Simulation summary

1. TiNb2 (100) (I4/mmm), thickness t = 11.4 Å: HSEsol workfunction 3.63 eV
2. SrAg6Sn2 (P4/mmm), Cu_{Ag} center (14-fold site), 1 out of 24: DFT-r2SCAN lattice constant a 4.700 angstrom, c-axis length 8.944 angstrom, average nearest-neighbor distance at the 14-coordinate dopant site 2.971 angstrom, relative change in mean atomic volume -0.744 %
3. TiNbVSn (110) (F-43m), thickness t = 9.1 Å: DFT-PBEsol net spin moment 0.13 μ_B/atom
4. Sn3Si2 (R3m): DFT-r2SCAN volume per atom 28.7 A^3/atom
5. ScHfAg (001) (Pnma), thickness t = 18.1 Å: DFT-HSE06 calculated band-gap energy 0.00 eV
6. La5AuSn2 (100) (Pbam), thickness t = 12.1 Å: r2SCAN+SOC (remark: doubtful: it includes the strain energy of another functional's geometry) surface energy per unit area 0.83 J/m²
7. BaPt4Si4 (I4/m), (001) surface, 6.9 Å film: DFT-PBEsol workfunction 4.23 eV
8. TiNb5C2N4 (P1), B_{C} center (next to 6 Nb), 1 out of 8: r2SCAN+D3(BJ)-ATM (remark: doubtful: it includes the strain energy of another functional's geometry) substitution energy E_sub 0.23 eV